DFT results

Task: estimate the RPBE//rev-vdW-DF2 result for the reaction CHCHCHCHCHO* + O* → CHCHCCHCHO* + OH* on Cu(111) (remark: not checked against measurements).
Answer: reaction energy relative to isolated adsorbed species, without coadsorbate interactions -0.10 eV

Q: What does ωB97M-V/SMD//B3LYP-D4 give for the cleavage of the Al–Sb bond by H₃PO₄ in water for the Al(OH)₂(H₂O)-SbH₂ cluster model of AlSb (3 extra explicit H2O, [etchant] = 1 M, incoming ligand coordinates to the metal first) (remark: this method missed its lab check; includes the metal's uptake of water; the metal may hold too few waters)?
A: The electronic energy of the reactant complex relative to the isolated reactants is -84.3 kJ mol⁻¹, the ΔE‡_el (separated reactants → TS1, Al-O bond formation) is -58.6 kJ mol⁻¹, the Eel(INT1, bond intact, new non-water group on the metal) − Eel(separated reactants) is -126.0 kJ mol⁻¹, the electronic energy of the second transition state (Al–Sb bond breaking) with respect to the isolated reactants is -84.1 kJ mol⁻¹, the electronic energy of the second intermediate relative to the separated reactants (with the bond broken and a new group other than water on the metal) is -88.6 kJ/mol and the electronic energy of TS3 (H transfer) relative to the separated reactants is -73.9 kJ mol⁻¹.